Computed values

Formula; Symmetry; Theory; Cohesive energy (E_coh) [eV atom⁻¹]; lab value
Mg2PbS3; P-3m1; AFQMC; 3.907; -
SrS2; I4/mcm; AFQMC; 4.224; -
BaMg2O3; Immm; AFQMC; 5.119; -
CsLi2F3; I4/mmm; AFQMC; 4.170; -
LiSrP; P-6m2; AFQMC; 3.302; -
LiAgS; Pmn21; AFQMC; 3.324; -
Al2Se3; Imm2; AFQMC; 4.049; Al2Se3 (phase not stated): cohesive energy 3.93 eV per atom (heats of formation)
KSeBiS; Cm; AFQMC; 3.041; -
Sr2CdO3; Immm; AFQMC; 4.524; -
NaO; P63/mmc; AFQMC; 3.121; -
Na3H2F; I4/mmm; AFQMC; 2.686; -
Al4NAs2Sb; I-4; AFQMC; 4.049; -